Computed values

- GeS2 [P3221]: LDA mh* (harmonic average over directions) 0.830 m_0
- Zr4TiO10 [R-3m]: GGA-PBEsol mh* (harmonic average over directions) 0.854 m_0
- BiI3-type iron trichloride: rVV10 (remark: doubtful) mh* (harmonic average over directions) 4.753 m_0
- GeSi2N4 [R3m], at 4 GPa: LDA mh* (harmonic average over directions) 0.866 m_0
- B3Sb2As [Imm2], -1.5% biaxial strain in the (001) plane: LDA mh* (harmonic average over directions) 0.228 m_0, elastic strain energy 5.910 meV/atom, mean in-plane normal stress in the tension-positive convention -4.043 GPa
- SnWO5 [Pmc2_1]: PBE+U (remark: doubtful) mh* (harmonic average over directions) 4.517 m_0
- TiSiC2 [P63mc], -2% biaxial strain in the (0001) plane: GGA-PBEsol mh* (harmonic average over directions) 0.394 m_0, elastic strain energy 10.20 meV/atom, mean in-plane normal stress in the tension-positive convention -7.232 GPa
- BaSrZr2O6 [P4/mmm], +3.6% biaxial strain in the (001) plane, other dimensions held: GGA-PBEsol (remark: doubtful) mh* (harmonic average over directions) 1.314 m_0
- CuMn2BiSe4 [Cm]: LDA mh* (harmonic average over directions) 1.333 m_0, largest local spin magnetic moment μ_spin 4.198 μB
- Tl6TeO6 [R-3], +2.25% uniaxial strain along [1-100], other dimensions held: GGA-PBE (remark: doubtful) mh* (harmonic average over directions) 1.017 m_0
- CdZnGeO4 [Imma]: LDA (remark: doubtful) mh* (harmonic average over directions) 3.008 m_0
- SnHfO2S [P4/mmm], at 4 GPa: r²SCAN mh* (harmonic average over directions) 0.122 m_0
- ScBN2 [Cm]: rev-vdW-DF2 mh* (harmonic average over directions) 0.902 m_0
- SbBN2 [C2/m], +2.4% biaxial strain in the (100) plane, other dimensions held: rVV10 (remark: doubtful: the gap is so narrow that the bands may be inverted) mh* (harmonic average over directions) 0.606 m_0
- K4CdP2 [R-3m], -1.6% uniaxial strain along [11-20]: MS2 (remark: doubtful) mh* (harmonic average over directions) 2.433 m_0
- Ge3TiO8 [P2/m]: r²SCAN mh* (harmonic average over directions) 1.464 m_0
- Ga7AlP8 [P-4m2], +2.4% biaxial strain in the (001) plane, other dimensions held: GGA-PBEsol mh* (harmonic average over directions) 0.203 m_0, elastic strain energy 13.35 meV/atom, mean in-plane normal stress in the tension-positive convention 4.199 GPa
- CuGaW2O8 [C2/c], -1% biaxial strain in the (100) plane: r²SCAN mh* (harmonic average over directions) 2.421 m_0, elastic strain energy 2.071 meV/atom, mean in-plane normal stress in the tension-positive convention -2.862 GPa
- AlB7N8 [P-6m2]: optB88-vdW mh* (harmonic average over directions) 1.345 m_0
- Sn2S3Se [P3m1], -3.6% biaxial strain in the (0001) plane: r2SCAN+D3(BJ) mh* (harmonic average over directions) 0.471 m_0, elastic strain energy 33.49 meV/atom, mean in-plane normal stress in the tension-positive convention -6.637 GPa
- calcite-type GaBO3 [R-3c]: GGA-PBEsol (remark: doubtful) mh* (harmonic average over directions) 1.357 m_0
- Ta2NbVO10 [Pm]: GLLB-SC (remark: doubtful) mh* (harmonic average over directions) 2.840 m_0
- SnSiO4 [P2_1], +1.5% uniaxial strain along [001]: GGA-PBE (remark: doubtful) mh* (harmonic average over directions) 4.570 m_0
- W4SeS7 [Cm], -1.2% biaxial strain in the (100) plane: PBE+D3(BJ) mh* (harmonic average over directions) 0.711 m_0, elastic strain energy 5.042 meV/atom, mean in-plane normal stress in the tension-positive convention -3.686 GPa